According to PET-OMat-S (machine-learned potential), the MnBiS₂Br(100) surface (C2/m) (18.7 Å thick) (remark: not the ground state) has a surface energy per unit area of 0.30 J/m^2.

At the DFT-r2SCAN level, the MgLu₂TiO₆(112̄0) surface (R3̄) (5.4 Å thick) shows a surface energy per unit area of 1.21 J/m^2.

According to MACE-MPA-0 (machine-learned potential), the MgLa₂SiO₆(100) surface (I4/m) (5.4 Å thick) has a surface energy per unit area of 0.90 J/m^2.

According to DFT-r2SCAN, the CdHg₂S₃(100) surface (Cmc2₁) (12.4 Å thick) has a surface energy per unit area of 0.20 J/m^2.

According to DFT-PBEsol, the (010) surface of Ba2CaMoO6 (C2/m) (5.9 Å film) has a surface energy per unit area of 0.87 J/m^2.

According to DFT-PBEsol, the Al₂BAs₃(010) surface (Imm2) (5.7 Å thick) has a surface energy per unit area of 1.10 J/m^2.

According to HSE12s, the YCo₄Sn₂Ge₄(001) surface (I4̄2m) (12.5 Å thick) (remark: doubtful: it includes the strain energy of another functional's geometry) has a surface energy per unit area of 1.53 J/m^2.

According to DFT-r2SCAN, the Ga₄NPAs₂(100) surface (I4̄2m) (13.3 Å thick) has a surface energy per unit area of 1.30 J/m^2.

At the DFT-HSE06 level, the Rb₂HgGeSe₄(100) surface (I4̄) (3.9 Å thick) shows a surface energy per unit area of 0.19 J/m^2.

According to PET-OMat-S (machine-learned potential), the Ti₃AsSe₃(101̄0) surface (P6₃/m) (8.5 Å thick) has a surface energy per unit area of 0.92 J/m^2.

At the HISS level, the InMnGaF₆(112̄0) surface (P312) (8.1 Å thick) (remark: doubtful: it includes the strain energy of another functional's geometry) shows a surface energy per unit area of 0.34 J/m^2.

According to BEEF-vdW, the SrAg₂Zn(112̄0) surface (R3̄m) (9.1 Å thick) (remark: doubtful: it includes the strain energy of another functional's geometry) has a surface energy per unit area of 0.61 J/m^2.

According to DFT-HSE06, a (100)-oriented surface of BaS₃ (barium trisulfide) (Aea2) (10.3 Å thick) has a surface energy per unit area of 0.25 J/m^2.

According to DFT-PBEsol, the TaCo₃(100) surface (I4/mmm) (7.2 Å thick) has a surface energy per unit area of 3.20 J/m^2.

At the DFT-PBEsol level, the HfPd₅In₄(110) surface (P4/mmm) (9.4 Å thick) shows a surface energy per unit area of 1.04 J/m^2.

According to DFT-r2SCAN, the Hf₆GaBi₂(101̄0) surface (P6̄2m) (6.6 Å thick) has a surface energy per unit area of 1.40 J/m^2.